Computed values

| formula | space group | method | result | measured |
|---|---|---|---|---|
| C6H8As2O4S | P2_1/m | HSE06+D3 | density 1.851 g/cm³; mean distance to the nearest neighbour 1.243 Å; lattice constant c 11.96 Å; β of the conventional cell 98.17 °; mean distance from the As site to its first shell of neighbours 1.592 Å | - |
| Ag5FI4 | I4/mmm | r²SCAN | density 6.373 g/cm³; mean distance to the nearest neighbour 2.667 Å; lattice constant a 9.909 Å; lattice constant c 5.657 Å; mean distance from the I site to its 5 nearest neighbours 3.010 Å | - |
| CuPd3Co4 | Immm | r²SCAN | density 10.11 g/cm³; mean distance to the nearest neighbour 2.509 Å; lattice constant a 3.609 Å; lattice constant b 3.809 Å; lattice constant c 14.79 Å; mean distance from the Cu site to its 12 nearest neighbours 2.682 Å | - |
| Lu3La5Sb8 | R-3m | r²SCAN | density 6.984 g/cm³; mean distance to the nearest neighbour 3.155 Å; lattice constant a 9.043 Å; lattice constant c 22.09 Å; mean distance from the Lu site to its 6 nearest neighbours 3.116 Å | - |
| SnPdAgAu | Ama2 | r²SCAN | density 12.33 g/cm³; mean distance to the nearest neighbour 2.847 Å; lattice constant a 4.743 Å; lattice constant b 10.26 Å; lattice constant c 5.866 Å; mean distance from the Ag site to its 12 nearest neighbours 2.935 Å | - |
| Pb4Se3Te | P4mm | rev-vdW-DF2 | density 8.057 g/cm³; mean distance to the nearest neighbour 3.052 Å; lattice constant a 4.425 Å; lattice constant c 12.56 Å; mean distance from the Pb site to its 3 nearest neighbours 3.102 Å | - |
| C11H17NS3 | P1 | r²SCAN+D3(BJ) | density 1.379 g/cm³; mean distance to the nearest neighbour 1.194 Å; lattice constant a 5.980 Å; lattice constant b 6.714 Å; lattice constant c 9.087 Å; mean distance from the S site to its 2 nearest neighbours 1.789 Å | - |
| Ag2Cu3In5 | P3m1 | GGA-PBEsol | density 8.540 g/cm³; mean distance to the nearest neighbour 2.755 Å; lattice constant a 3.154 Å; lattice constant c 22.12 Å; mean distance from the Ag site to its 6 nearest neighbours 2.941 Å | - |
| PbCsSb | P6_3mc | r²SCAN | density 5.828 g/cm³; mean distance to the nearest neighbour 3.275 Å; lattice constant a 4.660 Å; lattice constant c 13.99 Å; mean distance from the Pb site to its 3 nearest neighbours 3.033 Å | - |
| Zr2HfN3 | P2_1/m | GGA-PBEsol | density 9.558 g/cm³; mean distance to the nearest neighbour 2.246 Å; lattice constant a 5.559 Å; lattice constant b 3.208 Å; lattice constant c 7.852 Å; β of the conventional cell 90.07 ° | - |
| TaAl3 | Fm-3m | r²SCAN | density 6.756 g/cm³; mean distance to the nearest neighbour 2.755 Å; lattice constant a 6.362 Å; mean distance from the Al site to its 8 nearest neighbours 2.755 Å | TaAl3 (I4/mmm): density 7.02 g/cm³ (given as specific gravity) |
| Ru3AgNi2Pt2 | P1 | r²SCAN | density 13.98 g/cm³; mean distance to the nearest neighbour 2.564 Å; lattice constant a 5.450 Å; lattice constant b 5.451 Å; lattice constant c 7.833 Å | - |
| InSbSe2 | C2/m | r²SCAN | density 5.364 g/cm³; mean distance to the nearest neighbour 2.674 Å; lattice constant a 17.45 Å; lattice constant b 4.074 Å; lattice constant c 6.878 Å; β of the conventional cell 92.77 ° | - |
| SnZrMo2S8 | Amm2 | rVV10 | density 4.331 g/cm³; mean distance to the nearest neighbour 2.492 Å; lattice constant a 12.10 Å; lattice constant b 7.040 Å; lattice constant c 11.85 Å; mean distance from the Zr site to its 6 nearest neighbours 2.592 Å | - |
| Al2SeS | Cm | r²SCAN+D3(BJ) | density 2.826 g/cm³; mean distance to the nearest neighbour 2.353 Å; lattice constant a 10.06 Å; lattice constant b 3.668 Å; lattice constant c 5.480 Å; β of the conventional cell 106.5 ° | - |
| Zn2CuLaSi | Imm2 | r²SCAN | density 6.597 g/cm³; mean distance to the nearest neighbour 2.611 Å; lattice constant a 4.186 Å; lattice constant b 4.220 Å; lattice constant c 10.30 Å; mean distance from the Cu site to its 4 nearest neighbours 2.491 Å | - |
| ZnB2GeN4 | I-42m | GGA-PBEsol | density 5.402 g/cm³; mean distance to the nearest neighbour 1.698 Å; lattice constant a 3.970 Å; lattice constant c 8.411 Å; mean distance from the B site to its 4 nearest neighbours 1.634 Å | - |
| ZrSnSe2Te2 | P-3m1 | r²SCAN+D3(BJ) | density 5.909 g/cm³; mean distance to the nearest neighbour 2.815 Å; lattice constant a 3.934 Å; lattice constant c 13.07 Å; mean distance from the Sn site to its 6 nearest neighbours 2.905 Å | - |
| Hf3ZrS2Se6 | P3m1 | r²SCAN+D3(BJ) | density 6.585 g/cm³; mean distance to the nearest neighbour 2.627 Å; lattice constant a 3.724 Å; lattice constant c 24.45 Å; mean distance from the Zr site to its 6 nearest neighbours 2.626 Å | - |
| CaTeF6 | C2/m | GGA-PBEsol | density 2.893 g/cm³; mean distance to the nearest neighbour 2.118 Å; lattice constant a 10.57 Å; lattice constant b 6.141 Å; lattice constant c 6.102 Å; β of the conventional cell 125.3 ° | - |
| VNb2C | P6_3/mmc | r²SCAN | density 7.133 g/cm³; mean distance to the nearest neighbour 2.357 Å; lattice constant a 3.093 Å; lattice constant c 13.98 Å; mean distance from the V site to its 12 nearest neighbours 2.972 Å | - |
| RuWO4 | I41md | r²SCAN | density 8.783 g/cm³; mean distance to the nearest neighbour 1.933 Å; lattice constant a 6.773 Å; lattice constant c 5.751 Å; mean distance from the Ru site to its 6 nearest neighbours 2.030 Å | - |
| InGeTe2 | Imma | r²SCAN | density 6.463 g/cm³; mean distance to the nearest neighbour 3.019 Å; lattice constant a 8.623 Å; lattice constant b 12.18 Å; lattice constant c 8.662 Å | - |
| Fe4Ni2GaSn | P-4m2 | GGA-PBEsol | density 9.006 g/cm³; mean distance to the nearest neighbour 2.484 Å; lattice constant a 4.043 Å; lattice constant c 5.968 Å; mean distance from the Sn site to its 14 nearest neighbours 2.710 Å | - |
| NaCoC4O4 | I-4m2 | r²SCAN | density 2.164 g/cm³; mean distance to the nearest neighbour 1.352 Å; lattice constant a 7.892 Å; lattice constant c 4.778 Å; mean distance from the Na site to its 4 nearest neighbours 2.420 Å | - |
| Zn2Si2AsP2Sb | P1 | r²SCAN | density 4.313 g/cm³; mean distance to the nearest neighbour 2.339 Å; lattice constant a 5.597 Å; lattice constant b 5.625 Å; lattice constant c 6.687 Å; mean distance from the Si site to its 4 nearest neighbours 2.369 Å | - |
| GdSn | Pm-3m | GGA-PBEsol | density 8.624 g/cm³; mean distance to the nearest neighbour 3.256 Å; lattice constant a 3.759 Å; mean distance from the Gd site to its 8 nearest neighbours 3.256 Å | - |
| Ba2ZnSn | Imm2 | r²SCAN | density 5.628 g/cm³; mean distance to the nearest neighbour 3.106 Å; lattice constant a 4.406 Å; lattice constant b 5.618 Å; lattice constant c 10.94 Å; mean distance from the Sn site to its 2 nearest neighbours 2.715 Å | - |
| Hf4C3N | Cmmm | r²SCAN | density 12.99 g/cm³; mean distance to the nearest neighbour 2.298 Å; lattice constant a 6.514 Å; lattice constant b 9.209 Å; lattice constant c 3.256 Å; mean distance from the N site to its 6 nearest neighbours 2.311 Å | - |
| Ta2Pt3S6Se4 | P3m1 | r²SCAN+D3(BJ) | density 7.929 g/cm³; mean distance to the nearest neighbour 2.469 Å; lattice constant a 3.533 Å; lattice constant c 28.19 Å; mean distance from the Ta site to its 6 nearest neighbours 2.550 Å | - |
| Sr2Cu2GaGe3 | Amm2 | r²SCAN | density 5.902 g/cm³; mean distance to the nearest neighbour 2.681 Å; lattice constant a 4.218 Å; lattice constant b 4.410 Å; lattice constant c 17.84 Å; mean distance from the Ga site to its 3 nearest neighbours 2.494 Å | - |
| SrCl2 | P6_3/mmc | HSE | density 3.431 g/cm³; mean distance to the nearest neighbour 3.059 Å; lattice constant a 5.013 Å; lattice constant c 7.050 Å; mean distance from the Cl site to its first shell of neighbours 3.318 Å | SrCl2 (cubic, Fm-3m): density 3.052 g/cm³ (298 K) |